DFT results

RhRu<sub>4</sub>Sc<sub>5</sub> (#123), (110) slab, 9.0 Å thick film by optB88-vdW -> WF 4.32 eV
Co<sub>2</sub>MnGe (#225) by WC -> magnetization M 1.25 μB per atom; vs observed: saturation moment per atom = 1.33 μB (bulk)
ZnBa<sub>2</sub> (#140) by PBEsol+D3(BJ) (remark: doubtful: it includes the strain energy of another functional's geometry) -> ΔE<sub>f</sub> -0.01 eV/atom
RhLaSiN (#129) by rMGGAC -> DOS within ~0.2 eV of E<sub>F</sub> 0.326 states/eV per atom
RbTlS (C2/m), (110) surface, 12.6 Å film by r²SCAN (remark: doubtful: it includes the strain energy of another functional's geometry) -> E<sub>surf</sub> 0.19 J m⁻²
L10 AlTi, point defect Si<sub>Ti</sub>, 1-in-16 replacement by r²SCAN+SOC -> substitution energy 0.29 eV
NiPtY<sub>2</sub>C (#123), point defect Va<sub>Ni</sub><sup>0</sup>, 30 atoms per supercell by r²SCAN -> DOS within ~0.4 eV of E<sub>F</sub> 0.508 states/eV per atom
IrTaO<sub>4</sub> (#12) by TM -> calculated widest gap in the density of states around E<sub>F</sub> 1.279 eV, calculated electronic gap between occupied and empty levels 1.279 eV
GaK<sub>4</sub>Br<sub>5</sub> (#79), point defect Va<sub>Br</sub><sup>0</sup> (6-fold site), 30 atoms per supercell by r²SCAN -> total spin moment per cell 1 Bohr magnetons, largest single-site spin moment (m<sub>max</sub>) 0.238 Bohr magnetons
Cs2Rb2TeSSe4 (No. 8) by HSE -> ΔE<sub>f</sub> -0.90 eV/atom
AlBa<sub>2</sub> (#189), point defect Sn<sub>Al</sub> (3-fold site), with 16.7% tin by r²SCAN -> unit-cell parameter a 9.065 angstrom, c-axis lattice parameter 5.557 angstrom, average of the 3 shortest interatomic distances from the doping site 3.483 angstrom, ΔV/V (per-atom volumes) 0.299 %
Ga<sub>4</sub>PdSc<sub>5</sub> (#123) by HSE -> calculated bandgap energy 0.00 eV
gamma-TeO<sub>2</sub>, (100) slab, 6.4 Å thick film by GGA-PBEsol -> ionization potential 6.39 eV
Sr2CaLaIr (P4/mmm) by r²SCAN -> unit-cell parameter a 6.065 angstrom, c-axis lattice parameter 5.506 angstrom
Ta<sub>3</sub>AsP<sub>2</sub> (#187), (11-20) slab, 6.6 Å thick film by GGA-PBEsol (remark: doubtful: the gap is so narrow that the bands may be crossed or inverted) -> calculated smallest valence-to-conduction band gap at the same k-point 0.294 eV
CoFe<sub>3</sub> (#129), (100) slab, 7.0 Å thick film by r²SCAN -> E<sub>surf</sub> 2.79 J m⁻²
TaNbW2Se8 (P3m1), neutral Se vacancy (site 2 of 8), 36-atom cell, from the pure elements by r²SCAN+rVV10 -> defect formation energy 3.71 eV
CuPt<sub>5</sub>Mg<sub>4</sub> (#123), point defect B<sub>i</sub><sup>0</sup>, 40-atom cell, chemical potentials of the pure elements by PET-OMAD-S (machine-learned potential) -> defect formation energy 0.90 eV
Ru<sub>2</sub>BaO<sub>6</sub> (#55), (100) slab, 6.0 Å thick film by GGA-PBEsol -> WF 4.11 eV
ZnPt<sub>5</sub>Sc<sub>2</sub> (#55), (100) slab, 5.6 Å thick film by HSE -> calculated bandgap energy 0.00 eV
Cu<sub>2</sub>AuLa (#160), (11-20) slab, 4.3 Å thick film by optPBE-vdW -> WF 4.04 eV
D024 Pt<sub>3</sub>Ti (#194), (0001) slab, 4.5 Å thick film by r²SCAN -> E<sub>surf</sub> 1.87 J m⁻²
SnMoTe4 (P-6m2), neutral Sn interstitial, 24-atom cell by r²SCAN+rVV10 -> maximum host-atom displacement Δr<sub>max</sub> 0.679 angstrom
Al<sub>2</sub>Sc<sub>2</sub>La (#127), (100) slab, 4.3 Å thick film by HSE -> DOS within ~0.2 eV of E<sub>F</sub> 0.959 states/eV per atom
Y<sub>2</sub>Ba<sub>2</sub>Ge<sub>2</sub>O (#139), (100) slab, 7.0 Å thick film by SevenNet-0 (machine-learned potential) -> E<sub>surf</sub> 0.65 J m⁻²
In<sub>2</sub>Pd<sub>4</sub>La, slab cut parallel to the (101) plane, about 9 Å thick, orientation given in the ordered crystal's axes, with gallium in place of the outermost indium by N12 -> WF 3.98 eV
CrCoO<sub>4</sub> (#63) by PBEsol+DMFT -> maximum long-time d-shell magnetic moment in the paramagnetic phase 1.374 Bohr magnetons, largest equal-time local magnetic moment of any d shell 1.818 Bohr magnetons, m*/m<sub>band</sub> 2.538
Pt<sub>7</sub>Ti (#12), point defect Sc<sub>Ti</sub>, 1-in-4 replacement by mBEEF -> DOS within ~0.4 eV of E<sub>F</sub> 0.802 states/eV per atom
FeBa<sub>3</sub>Sb<sub>2</sub>O<sub>6</sub> (#164), (10-10) slab, 5.0 Å thick film by GGA-PBEsol (remark: not the ground state) -> WF 3.32 eV
K2AuAgO4 (Amm2), neutral Au vacancy, 32-atom cell by r²SCAN -> total spin moment per cell 3 Bohr magnetons, largest single-site spin moment (m<sub>max</sub>) 0.753 Bohr magnetons
Cu<sub>4</sub>PtCo (#164), (11-20) slab, 7.8 Å thick film by r²SCAN -> DOS within ~0.2 eV of E<sub>F</sub> 0.499 states/eV per atom, near-E<sub>F</sub> spin polarization -8.86 %, largest single-site spin moment (m<sub>max</sub>) 2.058 Bohr magnetons
Al<sub>3</sub>PtRu<sub>4</sub>Ti<sub>2</sub> (#8) by r²SCAN -> DOS within ~0.4 eV of E<sub>F</sub> 0.344 states/eV per atom